formula	symmetry	case	theory	surface formation energy [J/m^2]
CaNi2Cu4	I4/mmm, No. 139	(101) face, 11.3 Å thick	PBEsol	1.79
Mn5ZnGa4	P4/mmm, No. 123	(110) face, 7.6 Å thick	PBEsol	1.77